Calculated properties

r²SCAN+rVV10 predicts that the etch step (*O)3SiF + HCl(g) → (*O)2SiClF + *OH (HCl breaking the Si-O back bond) on fluorine-covered α-cristobalite SiO₂(101) at 4.9 F atoms/nm² (simulation box with 1.63 nm² in-plane area) has a calculated Eg of the thin slab before reaction, surface states included of 7.07 eV, a calculated electronic gap of the thin slab model at the TS geometry, counting surface states of 5.77 eV and a calculated band gap of the thin slab with adsorbed products, including surface states of 6.90 eV. HSE06-D3(BJ)//r²SCAN+rVV10 predicts that the etch step (*Si)(*SiH)SiF2 → the surface without it + SiF2(g) (SiF2 leaving; once the site has reacted with 1 HF) on Si(110), with one H on each top Si atom (1.25 nm² cell) (remark: its k-points omit Γ, so the gap may be too wide) has a calculated Eg of the thin slab before reaction, surface states included of 2.49 eV, an E_HOMO − E_vac of the slab before reaction of -5.75 eV, a slab conduction band minimum (CBM) including surface states, relative to vacuum, before reaction of -3.26 eV, a calculated electronic gap of the thin slab model at the TS geometry, counting surface states of 1.57 eV, a calculated thin-slab band gap including surface states after the reaction step and removal of any gaseous product of 2.29 eV and an E_HOMO − E_vac of the slab (after the step, any gaseous product desorbed) of -5.56 eV.